Compound  Space group  Case  Theory  Remark  Surface formation energy [J/m²]
(110)-oriented CsRbTe$_{3}$ surface  Cmc2$_{1}$, no. 36  20.5 Å thick  DFT-PBEsol  -  0.18
(110)-oriented BaPt$_{2}$Sb$_{2}$ surface  C2/m, no. 12  19.1 Å thick  vdW-DF2  doubtful: it includes the strain energy of another functional's geometry  0.35